crystal & symmetry & system & method & remark & result & experimental value \\
\hline
Gd$_2$Au$_2$Sn(110) surface & P4/mbm & terminated by a half layer of Gd over 2 Sn & r²SCAN & - & work function φ 3.87 eV & - \\
BN (boron nitride) & F$\bar{4}$3m & Be$_\text{B}$–v$_\text{N}$ pair & r²SCAN & - & charge-state transition level (2+/+) referenced to the VBM 0.37 eV; charge-state transition level (+/0) referenced to the VBM 0.65 eV; acceptor ionization energy (0/-) 4.51 eV & - \\
CaGa$_4$(112) surface & I4/mmm & terminated by Ga over CaGa$_2$ & r²SCAN & - & directionally averaged tensile surface stress 2.6 N/m & - \\
InTa(PO4)2(SO4) & Cc & O vacancy, site 4a at 0.44 0.45 0.36 & r2SCAN with HSE06 band edges & further charges may be stable & charge-state transition level (2+/0) referenced to the VBM 3.01 eV; charge-state transition level (2+/0) under the CBM 2.03 eV & - \\
3C-silicon carbide & F$\bar{4}$3m & B$_\text{C}$ & HSE06 & further charges may be stable & charge-state transition level (+/0) referenced to the VBM 0.22 eV; donor ionization energy (+/0) 2.01 eV; acceptor ionization energy (0/-) 0.72 eV; charge-state transition level (0/-) under the CBM 1.51 eV & SiC (3C, F-43m): defect level above the valence band = 0.7 eV (for B, acceptor), defect level above the valence band = 350 meV (for B, shallow acceptor) \\
CaCu$_2$F$_9$(01$\bar{1}$2) surface & P321 & terminated by CuF$_2$ over F & r²SCAN & The electron affinity lies outside the usual range, so it may be wrong & local moment on the copper atoms nearest the surface 0.00 μB & - \\
HfReSi & P$\bar{6}$2m & single Hf ↔ Re site swap, charge: 0 & r²SCAN & - & site-exchange energy for two neighboring atoms 3.43 eV & - \\
SrGaGe & P6$_3$/mmc & v$_\text{Sr}^{0}$, Wyck. 2b, frac. coords. 0 0 0.25, Sr-rich environment & r²SCAN & - & formation energy of the unrelaxed defect 2.81 eV & - \\
InP (indium phosphide) & - & v$_\text{In}$–v$_\text{P}$ pair & HSE06 & v_In(0) can rearrange into a lower defect; the host may rearrange around v_In(0); v_In can rearrange into a lower defect & binding energy of the complex (E$_F$ at the VBM, > 0 is attractive) 1.48 eV; binding energy of the complex (neutral pair from neutral constituents, > 0 is attractive) 2.98 eV & - \\
Cu3PS4 & Pmn21 & - & r2SCAN with HSE06 band edges & - & p-type doping limit above the VBM -1.15 eV; n-type doping limit below the CBM 1.10 eV & - \\
Zn$_2$Ti$_3$O$_8$ & P4$_3$32 & v$_\text{O}^{0}$, 8c position, (x, y, z) = (0.39, 0.39, 0.39), oxygen-rich environment & r²SCAN & - & formation energy of the unrelaxed defect 5.76 eV; total magnetic moment change ΔM 0.0 μB & - \\
Co0.733Ir0.267Al & Pm-3m & random alloy & r²SCAN & - & volume per atom 12.0 Å3/atom & - \\